crystal  symmetry  system  theory  remark  result
O-terminated TiN(111) (1 ML of O on the sites of the next N layer, with H on one third of the O atoms)  -  Br atom (no bond to the surface; accepting 2 H bonds from O) of reacted HBr (split into Br (with no bond to the surface) and H (on O)), surface concentration Γ = 1.08 nm⁻²  r2SCAN+rVV10  an idealized termination; other products may be lower  shortest hydrogen-bond length from H to its acceptor (accepted from O) 1.89 Å; height above the adsorbate-free surface's top heavy atom 2.6 Å
m-hafnium(IV) oxide  -  boron interstitial defect (B_i), charge 0, spin 1/2, about C1 symmetry, nucleus: Hf with 7 O at 2.04 to 2.23 Å, 2.97 Å from the atom with the most spin  PBEsol on HSE06 geometries  hardly checked against measurements for such a metal; this charge is never the stable one; the orbital term is left out, and may be large; the isotropic part lacks core polarization  isotropic ¹⁷⁷Hf hyperfine coupling a 28.2 MHz; axial ¹⁷⁷Hf hyperfine coupling b (A∥ = a + 2b) 1.47 MHz
uncovered (111) face of rhodium  -  Co atom (in C10H10Co2O4; bonded to 4 C and H, and to 2 Rh of the surface) of reacted dicobalt hexacarbonyl tert-butylacetylene (split into C10H10Co2O4 (on Rh) and 2 × CO (on Rh)), surface concentration Γ = 1.01 nm⁻²  PBEsol ΔSCF on r2SCAN+rVV10 geometries  its lab check passed, but had no case like this; its calibration, in a metal, may not carry over; other products may be lower; less sure for a transition metal in a compound  core-level Co 2p3/2 binding energy (from the Fermi level, calibrated to one measured line) 778.93 eV
neutral Cd atom interacting with a second neutral Cd atom in vacuum  -  lowest electronic state found, relative to the separated-atom limit  scalar-relativistic r2SCAN  not checked against measurements  interaction energy (0.35 Å apart) 8845.4 eV; interaction energy (0.4 Å apart) 6101.7 eV; interaction energy (0.45 Å apart) 4409.2 eV; interaction energy (0.5 Å apart) 3284.7 eV; interaction energy (0.6 Å apart) 1874.9 eV; interaction energy (0.7 Å apart) 1074.5 eV
wurtzite zinc monoxide  P63mc  palladium on the zinc site (PdZn), N↑ − N↓ equivalent to 2 μB at q = +2 and 3 μB at q = +1  HISS  a lower electronic state was found; one vibration describes it poorly; such barriers missed their lab check, and real ones can be far lower  classical capture barrier from the configuration-coordinate curves (electron capture at charge +2) 0.71 eV; classical capture barrier from the configuration-coordinate curves (hole capture at charge +1) 0.62 eV
gas-phase DEA reaction IrCl3Br + e⁻ → IrCl2Br + Cl⁻  -  -  r2SCAN-D4//ωB97X-D3(BJ)  not checked against measurements; a ground state's spin is unsure  thermochemical threshold energy at 0 K -0.98 eV
clean (110) surface of IrO2  -  surface Ir atom (bonded to 5 O; 1.3 Å below the surface's top heavy atom; one of 6 alike)  r2SCAN+rVV10  the thin slab distorts  shortest bond length Ir-O 1.93 Å; longest bond length Ir-O 2.00 Å
ZrO2 in the tetragonal P42/nmc structure with In replacing 6.25% of the cations, charge-balanced by vacancies on 1.56% of the O sites  -  εxx = εyy = +2% referred to the polar phase's (111) plane, this phase's own lowest-energy orientation, one SQS realization, Zr30In2O63  GGA-PBEsol  not checked against measurements; the tetragonal cell is distorted, and is tetragonal only on average  shortest edge of the pseudocubic cell 5.112 Å; middle edge of the pseudocubic cell 5.113 Å; longest edge of the pseudocubic cell 5.228 Å
SiCl4 on Mo(110) precovered with 0.5 ML O in threefold hollow sites, (2×1) cell  -  coverage 0.89 × 10¹⁴ cm⁻², molecular state  r2SCAN+rVV10  at best metastable, as a reacted form is lower in r2SCAN+rVV10  deformation energy of the surface 0.00 eV; deformation energy of the adsorbate 0.01 eV; interaction energy of the deformed adsorbate and surface -0.56 eV; nonlocal dispersion term of the adsorption energy -0.42 eV; zero-point energy change on adsorption 0.01 eV; highest harmonic wavenumber of the adsorbate 621 cm-1
SiGe (F-43m) with C on 6.25% of the Ge sites (1.5×10²¹ cm⁻³)  -  ordered alloy, periodic array of neutral dopants, at the undoped r2SCAN lattice, no spin-orbit coupling  TASK on r2SCAN geometries  not checked against measurements; other states lie between the host-like edges  calculated gap between the doped cell's filled and empty bands (at the sampled k-points) 0.983 eV
a-In–Ga–Zn–O with cation ratio In:Ga:Zn = 10:1:1  -  In atom (bonded to 6 O; 3.91 Å from the defect) at interstitial H (charge +1; as a hydroxyl; nearest metals In at 2.5 Å, In at 2.7 Å, Ga at 2.7 Å, In at 2.8 Å and In at 2.9 Å)  HSE06 on r2SCAN geometries  such values missed their lab check, which had only other elements; a learned potential made the glass; includes a lasting rearrangement of the glass  quadrupole coupling C_Q of ¹¹⁵In 147 MHz
W_5 cluster on the clean GaN(10-10) surface  -  lowest-energy non-flat-lying structure  r2SCAN+rVV10  -  shortest W-W distance within the cluster 2.41 Å; shortest distance to a surface N atom 2.05 Å; net Bader charge on the cluster 1.83 e; net Hirshfeld spin moment on the cluster 0.0 μB; adhesion energy against the free cluster frozen in this shape (positive if bound) 10.29 eV
HfIrSn  P-62m  -  r²SCAN  -  lattice constant a 7.298 Å; lattice constant c 3.702 Å
Zr2Cu  I4/mmm  r2SCAN structure  LAK  the lattice has imaginary phonons at 295 K in one or more functionals  product ρλ of resistivity and mean free path (constant mean free path, along a) 14.7 ×10⁻¹⁶ Ω m²; product ρλ of resistivity and mean free path (constant mean free path, along c) 25.5 ×10⁻¹⁶ Ω m²; product ρλ of resistivity and mean free path (constant mean free path, from the conductivity's mean over directions) 17.1 ×10⁻¹⁶ Ω m²
gas-phase electron-impact dissociative ionization e + SiCl3I → SiCl2I⁺ + Cl + 2e  -  -  CCSD(T)//ωB97X-D3(BJ)  not checked against measurements  thermochemical threshold energy at 0 K 12.10 eV
the reaction SiI2N(CH3)2* → SiIN(CH3)2* + I* on Si-terminated tetragonal MoSi2(112)  -  -  rev-vdW-DF2  the saddle has no imaginary mode on a rigid slab  Si-I distance in the transition state (breaking bond) 2.69 Å; net Bader charge on the adsorbate in the transition state -0.47 e; zero-point correction to the forward barrier -0.01 eV
pseudomorphic Co on clean TaC(100)  -  film thickness 1 ML  r2SCAN+rVV10  -  work function 4.26 eV; shortest distance from the first layer to substrate C 1.83 Å; Bader charge per atom of the first layer 0.01 e; magnitude of the top layer's Hirshfeld spin moment per atom 1.81 μB; top layer's d-band centre relative to the Fermi level -1.30 eV
gaseous BHBr  -  name: bromohydridoboron  ωB97M-V//ωB97X-D3(BJ)  -  adiabatic ionization energy 7.35 eV
amorphous SiO2 surface with 4.1 F atoms per nm²  -  reaction RuO4 → RuO4 (which only trades O with the surface, and is left with no bond to it), 1.45 nm² periodic slab, gas held at 10 Pa  transition-state theory on r2SCAN+rVV10  this method missed its lab check on sticking probabilities; one patch of a glass that a learned potential made; the slab has a lower form; with estimated vibrations  Arrhenius activation energy of the reaction from the adsorbed state (250 °C) 2.31 eV; log10 of the prefactor of the reaction from the adsorbed state in s⁻¹ (250 °C) 11.1; log10 of the rate constant of the reaction from the adsorbed state in s⁻¹ (250 °C) -11.1; log10 of the reaction probability per collision (250 °C) -22.4
sinoite (disilicon dinitride oxide)  -  iron on the silicon site (FeSi), global-minimum configuration found for each charge state  DD-r2SCAN  not checked against measurements  relaxation volume (charge 0) 8.6 Å³
pair of neutral Sr and Lu atoms in vacuum  -  lowest electronic state found, relative to the separated-atom limit  scalar-relativistic Hartree-Fock  not checked against measurements  interaction energy (0.8 Å apart) 561.4 eV; interaction energy (0.9 Å apart) 352.2 eV; interaction energy (1 Å apart) 227.3 eV; interaction energy (1.1 Å apart) 150.4 eV; interaction energy (1.2 Å apart) 101.3 eV; interaction energy (1.3 Å apart) 69.80 eV
interstitial O near the a-HfO2/a-InGaZnO4 interface  -  0.5 Å into the amorphous HfO2 from interface 1, bonded to 1 O + 1 Zn at charge +2, bonded to 1 Hf + 1 In + 1 Zn at charge -2, Fermi level at the VBM of amorphous InGaZnO4, against O2 molecules  HSE  one site in one model; not checked against measurements  formation energy (charge 0) 0.47 eV
porous methylated silica glass (SiCOH) containing two CH3 groups per three Si (modeled by Si27C18O45H54)  -  one CO2 molecule, saddle-point configuration at one amorphous cell's bottleneck, nearest atom 2.64 Å from the bottleneck center in the gas-free matrix, minimum penetrant–matrix distance C–H 2.75 Å  r2SCAN+rVV10  the glass is a bond-switching model; one of the path's saddles is unconfirmed, so the barrier may be too low; a lower path may be missing  harmonic wavenumber of the guest with the glass held still (highest mode) 2410 cm-1; harmonic wavenumber of the guest with the glass held still (2nd highest mode) 1360 cm-1; harmonic wavenumber of the guest with the glass held still (3rd highest mode) 650 cm-1; harmonic wavenumber of the guest with the glass held still (4th highest mode) 640 cm-1; harmonic wavenumber of the guest with the glass held still (5th highest mode) 50 cm-1; harmonic wavenumber of the guest with the glass held still (6th highest mode) 50 cm-1
h-boron nitride  P63/mmc  oxygen interstitial defect (O_i)  HSE  a lower state may be missing; a charge may not be stable; the host's gap may be too narrow; this method missed its lab check  transition level above valence band (0/-1) 2.59 eV; transition level below conduction band (0/-1) 2.92 eV; transition level above valence band (-1/-2) 2.68 eV; transition level below conduction band (-1/-2) 2.83 eV